DFT results

- monoclinic SnPt$_2$Se$_6$ [C2/m], uniaxially strained by -0.5% along [010]: PET-MAD-S 1.6+D3(BJ) (machine-learned potential) atomic volume 23.3 Å3/atom
- orthorhombic vanadium monoboride [Pnma]: PBEsol calculated band-gap energy 0.00 eV [lab value: VB (Cmcm): band gap = 0 eV (metallic, no gap)]
- Cu4ScInAl2S4Se4 [C2], +2% biaxial strain in the (100) plane: HSE06 calculated E$_g$ (direct) 2.043 eV
- tetragonal Mg$_2$CdZn$_2$S$_5$ [I-4m2]: SevenNet-0 (machine-learned potential) shear modulus (VRH average) 22.84 GPa, E$_{VRH}$ 60.75 GPa, c$_{11}$ 97.56 GPa, c$_{12}$ 31.15 GPa, c$_{13}$ 50.13 GPa, c$_{33}$ 78.12 GPa